Calculated properties

KRbGeI$_4$ [No. 63] was studied in PET-MAD-S 1.6+D3(BJ) (machine-learned potential) (remark: doubtful: the cell and its end members may not have kept one structure), where its mixing enthalpy with respect to I4/mmm Rb<sub>2</sub>GeI<sub>4</sub> and I4/mmm K<sub>2</sub>GeI<sub>4</sub> equals 0.904 meV/atom.